At the r²SCAN level, CaY4Sb4Te in P4/nmm, tetragonal shows a volumetric mass density of 5.52 g/cm³, an E_compound − E_competing phases of 12 meV/atom, an E_coh per atom of 4.59 eV/atom and an electronic DOS g(E_F) of 0.09 per eV per atom.
At the optB86b-vdW level, Ga3AlO4F4 in C2, monoclinic shows a volumetric mass density of 4.76 g/cm³.
At the r²SCAN level, Li3YAu12 intermetallic in Im-3m, cubic shows a volumetric mass density of 14.85 g/cm³, an E_coh per atom of 3.53 eV/atom and an electronic DOS g(E_F) of 0.35 per eV per atom.
At the r2SCAN+rVV10 level, CsRbTe2 (cesium rubidium telluride) in Pmc2_1, orthorhombic shows a volumetric mass density of 4.74 g/cm³, an E_compound − E_competing phases of 9 meV/atom and an E_coh per atom of 2.71 eV/atom.
According to r²SCAN, ScAl3O6 (scandium aluminum oxide) in R-3, rhombohedral has a volumetric mass density of 3.98 g/cm³ and an E_coh per atom of 6.57 eV/atom.
At the r²SCAN level, CaAlSi in I41md shows a volumetric mass density of 2.40 g/cm³, an E_compound − E_competing phases of 13 meV/atom, an E_coh per atom of 3.89 eV/atom and an electronic DOS g(E_F) of 0.35 per eV per atom.
At the r²SCAN level, Mo2ReAsTe3 in P-1 shows a volumetric mass density of 7.82 g/cm³, an E_compound − E_competing phases of 96 meV/atom, an E_coh per atom of 4.25 eV/atom and an electronic DOS g(E_F) of 0.19 per eV per atom.
According to r²SCAN, SrSn3O7 (strontium tin oxide) in P-1, triclinic has a volumetric mass density of 6.71 g/cm³, an E_compound − E_competing phases of 131 meV/atom and an E_coh per atom of 4.88 eV/atom.
At the r2SCAN+rVV10 level, Tl2Mg3Te4 in P-3m1 shows a volumetric mass density of 6.26 g/cm³, an E_compound − E_competing phases of 47 meV/atom, an E_coh per atom of 2.99 eV/atom and an electronic DOS g(E_F) of 0.04 per eV per atom.
At the r²SCAN level, LaZr35 in P-6m2 shows a volumetric mass density of 6.47 g/cm³, an E_compound − E_competing phases of 34 meV/atom, an E_coh per atom of 5.61 eV/atom and an electronic DOS g(E_F) of 0.77 per eV per atom.
According to r²SCAN, SrPt3O6 (strontium platinum oxide) in Immm, orthorhombic has a volumetric mass density of 10.83 g/cm³, an E_compound − E_competing phases of 140 meV/atom and an E_coh per atom of 4.65 eV/atom.
According to r²SCAN, Ti2Mo6Al intermetallic in P-3m1, trigonal has a volumetric mass density of 8.28 g/cm³, an E_compound − E_competing phases of 131 meV/atom, an E_coh per atom of 5.28 eV/atom and an electronic DOS g(E_F) of 0.92 per eV per atom.